Calculated properties

PBEsol gives Ge2 S2 Sb2 Se2 Te1 (No. 8) (remark: doubtful: it includes the strain energy of another functional's geometry) a mixing enthalpy with respect to Cm Ge2Sb2Se2Te3 and Cm Ge2Sb2Se2S3 of 17.72 meV/atom.